DFT results

m-hafnium(IV) oxide, nitrogen at an interstitial site adjacent to niobium incorporated on the hafnium sublattice, charge -1, spin 1/2, about C1 symmetry, nucleus: Hf with 7 O at 2.03 to 2.86 Å and 1 N at 2.18 Å, 3.53 Å from the atom with the most spin / PBEsol on HSE06 geometries (remark: hardly checked against measurements for such a metal; this charge is never the stable one; the isotropic part lacks core polarization) / A$_{iso}$(¹⁷⁷Hf): 34.5 MHz / dipolar ¹⁷⁷Hf hyperfine coupling constant T (A∥ = a$_{iso}$ + 2T): 0.83 MHz